Calculated properties

optB88-vdW//rev-vdW-DF2 run on reaction Rh(EtCp)(cod)* → Rh(cyclo[CH2CH2CHCHCH2CHCHCH])(EtCp)* + H* on Rh(211) precovered with 11.2 H per nm², 1.78 nm² cell, cod: 1,5-cyclooctadiene (remark: the same calculation in rev-vdW-DF2 missed its lab check on clean surfaces' barriers; the barrier may be too high, as the path starts above the reactants' lowest state) finished: transition-state energy relative to the gas-phase reactant = -1.09 eV, ΔΔE_TS (covered − clean, each vs. gas phase) = 1.53 eV
rev-vdW-DF2 run on CH3OH* → CH2OH* + H* on Ru(0001) precovered with 5.9 O/nm², 1.02 nm² cell (remark: this method missed its lab check on clean surfaces' barriers; the barrier may be too high, as the path starts above the reactants' lowest state; any barrier to entering the layer is left out) finished: transition-state energy relative to the gas-phase reactant = -0.01 eV